At the PET-OMAD-S (machine-learned potential) level, Cu1 Mg2 Si2 (P4/mbm) shows a formation energy of -0.1 eV per atom.